amorphous InGaZnO₄ generated with a cooling rate of 270 K/ps, O atom (of a hydroxyl; neighbours Ga at 1.94 Å (which has 5 O), Zn at 2.05 Å (5 O); H at 0.967 Å; 0.97 Å from the defect) at interstitial H (charge -1; as a hydroxyl; nearest metals Zn at 2.4 Å, Ga at 2.4 Å, Ga at 2.8 Å, Ga at 3.4 Å and Ga at 3.6 Å) | DFT (r2SCAN) (remark: such values missed their lab check; a learned potential made the glass; metals trap two of the electrons, and in HSE06 such forms are almost never as stable as charge +1; includes a lasting rearrangement of the glass) | C_Q (e²qQ/h) of ¹⁷O: -6.36 MHz | electric-field-gradient (EFG) asymmetry η: 0.79